formula  system  theory  remark  electric quadrupole interaction constant C_Q(⁶⁷Zn) [MHz]  electric field gradient asymmetry parameter
amorphous form of InGaZnO4  Zn atom (bonded to 4 O; 3.51 Å from the defect) at interstitial H (charge +1; as a hydroxyl; nearest metals Zn at 2.4 Å, In at 2.7 Å, In at 2.9 Å, Zn at 2.9 Å and In at 2.9 Å)  r²SCAN  such values missed their lab check; a learned potential made the glass; includes a lasting rearrangement of the glass  31.7  0.34